| Crystal | Symmetry | Functional | Result |
|---|---|---|---|
| Hf₂Rh₃In₂ | R3m, no. 160 | r2SCAN | shear modulus 58 GPa; Young's modulus 154 GPa |
| monoclinic LaVO₄ | - | r2SCAN | net moment 0.0 μB/atom |